{"formula": "low-density non-crystalline InGaZnO₄ (mass density 5.53 g/cm³)", "case": "O atom (bonded to 2 In, 1 Ga and 1 Zn; 2.37 Å from the defect) at an O vacancy (charge +2; the missing O was bonded to 3 Ga and 1 Zn; nearest metals Ga at 2.1 Å, Zn at 2.3 Å, Ga at 2.4 Å, Ga at 2.4 Å and Ga at 3.1 Å)", "xc": "LAK on r²SCAN geometries", "remark": "such values missed their lab check; a learned potential made the glass", "¹⁷O quadrupole coupling constant (C_Q) [MHz]": 3.38}